When interstitial H near the interface of monoclinic HfO2(001) on amorphous SiO2 (4.4 Å into the amorphous SiO2 from interface 2, bonded to 1 O at charge +1, bonded to 1 Si at charge -1) is calculated with HISS (remark: one site in one model; shallow levels aren't counted; its depth differs with its charge), the stable charge q for E$_F$ at the VBM of monoclinic HfO$_2$ is 1 e and the lowest-formation-energy charge state for E$_F$ at the conduction band edge of m-HfO$_2$ is -1 e.